Within GGA-PBEsol, the (100) surface of TiO2-II (Pbcn) (9.1 Å film) is found to have an average nearest-neighbor distance ⟨dNN⟩ of 1.837 angstrom, a separation of the film's two opposite outermost atomic planes of 8.853 angstrom and a minimum interatomic distance of 1.769 angstrom. The (001) surface of W2MoSi6 (C222) (19.8 Å film) was studied in GGA-PBEsol, where its average nearest-neighbor distance ⟨dNN⟩ equals 2.511 angstrom, its separation of the film's two opposite outermost atomic planes equals 17.68 angstrom and its minimum interatomic distance equals 2.425 angstrom. Within GGA-PBEsol, a film, in (11-20) orientation, of indium gallium nitride InGaN2 (slab thickness of about 8 Å, indexed in the ordered cell, In atoms nearest the surface replaced with Sb) is found to have an average nearest-neighbor distance ⟨dNN⟩ of 1.955 angstrom, a thickness t measured between outermost atomic centres of 7.272 angstrom and a distance from a substituent to the closest unsubstituted atom of the slab of 2.054 angstrom. Within GGA-PBE, the (010) surface of SnGe4STe4 (Cm) (6.3 Å film) is found to have an average nearest-neighbor distance ⟨dNN⟩ of 2.649 angstrom, a separation of the film's two opposite outermost atomic planes of 4.373 angstrom and a minimum interatomic distance of 2.232 angstrom. Within LDA, the (10-10) surface of YTaC2 (R-3m) (5.6 Å film) is found to have an average nearest-neighbor distance ⟨dNN⟩ of 2.089 angstrom, a separation of the film's two opposite outermost atomic planes of 4.656 angstrom and a minimum interatomic distance of 1.937 angstrom. Within GGA-PBE, the (10-10) surface plane of lutetium fluoride LuF3 (P-3m1, #164) (film 6.7 angstroms in thickness) is found to have an average nearest-neighbor distance ⟨dNN⟩ of 2.154 angstrom, a separation of the film's two opposite outermost atomic planes of 5.361 angstrom and a minimum interatomic distance of 2.140 angstrom. The (110) surface plane of aluminum nitride AlN (F-43m, #216) (film 12.4 angstroms in thickness) was studied in GGA-PBE, where its average nearest-neighbor distance ⟨dNN⟩ equals 1.868 angstrom, its separation of the film's two opposite outermost atomic planes equals 10.87 angstrom and its minimum interatomic distance equals 1.794 angstrom. A 2D form of LaNbN2Cl2 (R3m, #160) (N = 2 layers) was studied in PBE+D3(BJ), where its average nearest-neighbor distance ⟨dNN⟩ equals 2.321 angstrom, its thickness t measured between outermost atomic centres equals 15.58 angstrom and its average spacing between adjacent layers equals 9.223 angstrom. Within GGA-PBEsol, the (10-10) surface plane of wurtzite ZnO (film 11.2 angstroms in thickness) is found to have an average nearest-neighbor distance ⟨dNN⟩ of 1.918 angstrom, a separation of the film's two opposite outermost atomic planes of 9.378 angstrom and a minimum interatomic distance of 1.845 angstrom. A sheet of Ta2S5 (C2/m) (1 layer) was studied in PBE+D3(BJ), where its average nearest-neighbor distance ⟨dNN⟩ equals 2.404 angstrom, its thickness t measured between outermost atomic centres equals 4.667 angstrom, its unit-cell parameter a equals 3.428 angstrom and its b-axis length equals 14.96 angstrom. Within LDA, the (11-20) surface plane of HfSiC2 (P3m1, #156) (film 6.7 angstroms in thickness) is found to have an average nearest-neighbor distance ⟨dNN⟩ of 1.893 angstrom, a separation of the film's two opposite outermost atomic planes of 5.306 angstrom and a minimum interatomic distance of 1.782 angstrom. A 2D form of SnSiS2Te2 (Pm, #6) (N = 2 layers) was studied in PBE+D3(BJ), where its average nearest-neighbor distance ⟨dNN⟩ equals 2.512 angstrom, its thickness t measured between outermost atomic centres equals 9.535 angstrom and its average spacing between adjacent layers equals 6.295 angstrom. The (100) surface of Pt2GeSi (Pmn21) (3.6 Å film) was studied in GGA-PBEsol, where its average nearest-neighbor distance ⟨dNN⟩ equals 2.433 angstrom, its separation of the film's two opposite outermost atomic planes equals 2.975 angstrom and its minimum interatomic distance equals 2.395 angstrom. Within rev-vdW-DF2, a 2D form of 1T-TiSe2 (P-3m1, #164) (N = 3 layers) is found to have an average nearest-neighbor distance ⟨dNN⟩ of 2.553 angstrom, a thickness t measured between outermost atomic centres of 15.24 angstrom and an average spacing between adjacent layers of 6.066 angstrom. Within GGA-PBE, the (100) surface plane of IrCoGeSi (P2_1, #4) (film 4.6 angstroms in thickness) is found to have an average nearest-neighbor distance ⟨dNN⟩ of 2.318 angstrom, a separation of the film's two opposite outermost atomic planes of 3.483 angstrom and a minimum interatomic distance of 2.256 angstrom. The (010) surface plane of indium aluminum gallium arsenide In4AlGaAs6 (Cm, #8) (film 18.9 angstroms in thickness) was studied in r²SCAN, where its average nearest-neighbor distance ⟨dNN⟩ equals 2.521 angstrom, its separation of the film's two opposite outermost atomic planes equals 17.16 angstrom and its minimum interatomic distance equals 2.449 angstrom.